Calculations on tungsten-site ruthenium in δ-tungsten mononitride (P-6m2) (sublattice concentration 1/18) with optB88-vdW (remark: doubtful: it includes the strain energy of another functional's geometry) yield a substitution energy of 0.16 eV.
Calculations on monoclinic TiAuZnAl (P2/m) with PET-OMAD-S (machine-learned potential) yield a B_0 of 123 GPa.